Simulation summary

With PET-MAD-S 1.6 (machine-learned potential), we obtain for ordered PbS0.5Se0.5 [C2/m] a bulk modulus of 52 GPa.